* rock-salt PaAs: r2SCAN ρλ product 25.1 10⁻¹⁶ Ω m², (ρλ)_min (best transport axis) 25.1 10⁻¹⁶ Ω m², ρ × λ (worst-case axis) 25.1 10⁻¹⁶ Ω m², degree of current spin polarization (negative when minority-spin dominated) 0.00 %
* LiHf2ZrN4 (space group P4/mmm, no. 123): r2SCAN ρλ product 18.0 10⁻¹⁶ Ω m², (ρλ)_min (best transport axis) 17.9 10⁻¹⁶ Ω m², ρ × λ (worst-case axis) 18.0 10⁻¹⁶ Ω m², degree of current spin polarization (negative when minority-spin dominated) 0.00 %
* Cu9Al3Ge (space group P-43m): r2SCAN ρλ product 24.3 10⁻¹⁶ Ω m², (ρλ)_min (best transport axis) 24.3 10⁻¹⁶ Ω m², ρ × λ (worst-case axis) 24.3 10⁻¹⁶ Ω m², degree of current spin polarization (negative when minority-spin dominated) 0.00 %
* K4NaBa (space group P4mm): r2SCAN ρλ product 36.0 10⁻¹⁶ Ω m², (ρλ)_min (best transport axis) 35.8 10⁻¹⁶ Ω m², ρ × λ (worst-case axis) 36.2 10⁻¹⁶ Ω m², degree of current spin polarization (negative when minority-spin dominated) 0.00 %
* SnBi2Sb2 (space group P-3m1, no. 164): r2SCAN ρλ product 55.1 10⁻¹⁶ Ω m², (ρλ)_min (best transport axis) 49.6 10⁻¹⁶ Ω m², ρ × λ (worst-case axis) 71.2 10⁻¹⁶ Ω m², degree of current spin polarization (negative when minority-spin dominated) 0.00 %
* OsSi2 (space group C2/m, no. 12): PBEsol ρλ product 64.8 10⁻¹⁶ Ω m², (ρλ)_min (best transport axis) 37.5 10⁻¹⁶ Ω m², ρ × λ (worst-case axis) 128.6 10⁻¹⁶ Ω m², degree of current spin polarization (negative when minority-spin dominated) 0.00 %
* PbBi3 (space group R-3m, no. 166): r2SCAN+D4 ρλ product 31.0 10⁻¹⁶ Ω m², (ρλ)_min (best transport axis) 29.0 10⁻¹⁶ Ω m², ρ × λ (worst-case axis) 36.1 10⁻¹⁶ Ω m², degree of current spin polarization (negative when minority-spin dominated) 0.00 %
* Ca2LaY5Te8 (space group P4/mmm): r2SCAN+rVV10 ρλ product 17.4 10⁻¹⁶ Ω m², (ρλ)_min (best transport axis) 16.3 10⁻¹⁶ Ω m², ρ × λ (worst-case axis) 20.5 10⁻¹⁶ Ω m², degree of current spin polarization (negative when minority-spin dominated) 0.00 %
* HfBeSi (space group Pmmm, no. 47): r2SCAN ρλ product 39.9 10⁻¹⁶ Ω m², (ρλ)_min (best transport axis) 35.4 10⁻¹⁶ Ω m², ρ × λ (worst-case axis) 45.9 10⁻¹⁶ Ω m², degree of current spin polarization (negative when minority-spin dominated) 0.00 %
* MgScZr2N4 (space group I-4m2): r2SCAN ρλ product 17.5 10⁻¹⁶ Ω m², (ρλ)_min (best transport axis) 16.1 10⁻¹⁶ Ω m², ρ × λ (worst-case axis) 21.0 10⁻¹⁶ Ω m², degree of current spin polarization (negative when minority-spin dominated) 0.00 %
* ZnSb3O8 (space group Immm, no. 71): r2SCAN ρλ product 34.5 10⁻¹⁶ Ω m², (ρλ)_min (best transport axis) 30.1 10⁻¹⁶ Ω m², ρ × λ (worst-case axis) 42.1 10⁻¹⁶ Ω m², degree of current spin polarization (negative when minority-spin dominated) 0.00 %
* SrY3Te4 (space group I4/mmm, no. 139): r2SCAN+rVV10 ρλ product 18.9 10⁻¹⁶ Ω m², (ρλ)_min (best transport axis) 15.2 10⁻¹⁶ Ω m², ρ × λ (worst-case axis) 36.4 10⁻¹⁶ Ω m², degree of current spin polarization (negative when minority-spin dominated) 0.00 %
* K4AuO (space group Cmcm, no. 63): r2SCAN ρλ product 81.2 10⁻¹⁶ Ω m², (ρλ)_min (best transport axis) 45.3 10⁻¹⁶ Ω m², ρ × λ (worst-case axis) 311.6 10⁻¹⁶ Ω m², degree of current spin polarization (negative when minority-spin dominated) 0.00 %
* Dy2Ni9Ga8 (space group R-3m, no. 166): r2SCAN ρλ product 19.0 10⁻¹⁶ Ω m², (ρλ)_min (best transport axis) 11.2 10⁻¹⁶ Ω m², ρ × λ (worst-case axis) 29.1 10⁻¹⁶ Ω m², degree of current spin polarization (negative when minority-spin dominated) -3 %
* Cu5Al9TiS20 (space group C2/m, no. 12): r2SCAN ρλ product 30.5 10⁻¹⁶ Ω m², (ρλ)_min (best transport axis) 24.6 10⁻¹⁶ Ω m², ρ × λ (worst-case axis) 51.1 10⁻¹⁶ Ω m², degree of current spin polarization (negative when minority-spin dominated) 0.00 %
* ScPt2Al (space group Fm-3m, no. 225): r2SCAN ρλ product 9.3 10⁻¹⁶ Ω m², (ρλ)_min (best transport axis) 9.3 10⁻¹⁶ Ω m², ρ × λ (worst-case axis) 9.3 10⁻¹⁶ Ω m², degree of current spin polarization (negative when minority-spin dominated) 0.00 %
* KBa3Ta4O12 (space group Im-3m, no. 229): r2SCAN ρλ product 18.0 10⁻¹⁶ Ω m², (ρλ)_min (best transport axis) 18.0 10⁻¹⁶ Ω m², ρ × λ (worst-case axis) 18.0 10⁻¹⁶ Ω m², degree of current spin polarization (negative when minority-spin dominated) 0.00 %
* Sm3Ni6Sb5 (space group P-6, no. 174): r2SCAN+rVV10 ρλ product 30.5 10⁻¹⁶ Ω m², (ρλ)_min (best transport axis) 13.0 10⁻¹⁶ Ω m², ρ × λ (worst-case axis) 94.1 10⁻¹⁶ Ω m², degree of current spin polarization (negative when minority-spin dominated) 0.00 %, ωp,max/ωp,mid 3.3
* Cu2Ge3As2Te2 (space group Pc, no. 7): r2SCAN+rVV10 ρλ product 36.5 10⁻¹⁶ Ω m², (ρλ)_min (best transport axis) 20.5 10⁻¹⁶ Ω m², degree of current spin polarization (negative when minority-spin dominated) 0.00 %